Simulation summary

At the r2SCAN+rVV10 level, the band of the symmetric Si-C stretch of CH3 bonded to Si (mixed with the motion of the slab's own bonds; one mode per cell) at the reacting site after the step O-H* + SiMe3(NMe2) → O-SiMe2(NMe2)* + CH4 on amorphous SiO2 slab bearing 4.1 OH per square nanometer of surface (1.5 nm² supercell) (remark: not checked against measurements; one small patch, and a learned potential made the glass; noisy force constants; the product may have lower forms; less sure, as it couples to atoms that were held) shows an infrared intensity (per cell, field normal to the surface) of 8.6 km/mol.
At the DFT (PBEsol) level, the band of the Si-H stretch of SiH bonded to three Si (4 modes per cell) at the reacting site before the step Si-H* + RuCp2 → Si-Ru(C5H5)* + CpH on Si(100)-(2×1)-H phase with all dimers doubly occupied as H–Si–Si–H (1.2 nm² supercell) (remark: not checked against measurements; rough, from few k-points) shows an infrared intensity (per cell, summed over both in-plane directions) of 75 km/mol.
According to r2SCAN+rVV10, the band of the torsion of OH bonded to Ge (2 modes per cell) on 2×1-reconstructed (100) face of germanium with each row consisting of identically oriented OH–Ge–Ge–H dimers (1.3 nm² supercell) (remark: not checked against measurements; this method's intensities are noisy on Si and Ge, and weak ones by twofold or more) has an infrared intensity (per cell, field normal to the surface) of 8.7 km/mol.
At the DFT (PBEsol) level, the band of the bend of NH bonded to two Si (the 2nd highest in wavenumber of 4 such; one mode per cell) at the reacting site after the step N-H* + Si(nPr)Cl3 → N-Si(nPr)Cl2* + HCl on β-Si3N4(0001) with NH2 and NH coverages of 6.0 and 6.0 nm⁻² (1.5 nm² supercell) (remark: not checked against measurements; the product may have lower forms; rough, from few k-points) shows an infrared intensity (per cell, summed over both in-plane directions) of 180 km/mol.
According to r2SCAN+rVV10, the band of the O-H stretch of weakly hydrogen-bonded OH bonded to two Al (mixed with the O-H stretch of hydrogen-bonded OH bonded to two Al; one mode per cell) at the reacting site before the step O-H* + O-MoF5* → (O)2MoF4* + HF (earlier: MoF6 binds at O-H and loses F as HF) on hydroxylated α-Al2O3(0001), with 15.3 bridging OH per nm² (1.4 nm² cell) (remark: not checked against measurements) has an infrared intensity (per cell, field normal to the surface) of 42 km/mol.
At the rev-vdW-DF2 level, the band of the antisymmetric C-O stretch of O bonded to C and Hf (one mode per cell) at the reacting site after the step OH* + CF3COOH → O2CCF3* + H2O on hydroxylated m-HfO2(-111) surface (OH coverage: 2.3 nm⁻² terminal, 2.3 nm⁻² bridging) (1.3 nm² supercell) (remark: not checked against measurements; the product may have lower forms) shows an infrared intensity (per cell, field normal to the surface) of 0.1 km/mol.